Calculated properties

[GGA-PBEsol] additional O atom in a-VN, begun with parallel moments, in one cell, at the most stable site, with nearby atoms V 1.92, V 1.95, V 2.00, V 2.08 Å away (remark: a learned potential made the glass): lowest of the three local vibrational mode (LVM) frequencies of O in the frozen host = 454 cm⁻¹, second-highest of the three vibrational frequencies of O in the frozen host = 502 cm⁻¹, vibrational frequency ν_max of O (highest of 3 modes, fixed host) = 590 cm⁻¹
[rev-vdW-DF2] subsurface O interstitial at the Al-terminated RuAl(100) surface, least strongly bound atom of the O adlayer (5.6 nm⁻², 4 per cell), lowest-energy site at a depth of 2.15 to 4.3 Å, other adatoms remaining on the surface: smallest of the three oxygen vibration frequencies in the rigid-lattice approximation = 280 cm⁻¹, O vibrational frequency (second highest of three modes, frozen lattice) = 282 cm⁻¹, vibrational wavenumber of O in the frozen host (highest of its three modes) = 674 cm⁻¹